r2SCAN+rVV10 run on SiH3(NMe2) adsorbed on hydroxylated hexagonal La2O3(0001), with 10.0 OH per nm², undissociated, 0.83 molecules/nm² (remark: one of several forms of this termination; the surface is metastable, as it has a lower form) finished: length of the shortest adsorbate-to-surface H-La bond = 2.50 angstrom, length of the shortest adsorbate-to-surface Si-O bond = 1.75 angstrom, shortest O-H···N hydrogen bond length, from surface H to acceptor N = 1.99 angstrom, largest change in Si-H bond length on adsorption = 0.110 angstrom, largest change in Si-N bond length on adsorption = 0.066 angstrom